Computed values

With r2SCAN meta-GGA, we obtain for a Ga atom (bonded to 4 O; 3.69 Å from the defect) at an O vacancy (charge +2; the missing O was bonded to 1 In and 2 Ga; nearest metals In at 2.5 Å, Ga at 2.6 Å, Ga at 2.8 Å, Zn at 3.3 Å and Zn at 3.3 Å) in InGaZnO4 (amorphous, low density, 4.75 g/cm³) (remark: such values missed their lab check; a learned potential made the glass; the sign means little, as η is near 1) a quadrupole interaction constant C_Q of the ⁷¹Ga nucleus of 11.7 MHz and an electric field gradient asymmetry parameter of 0.90.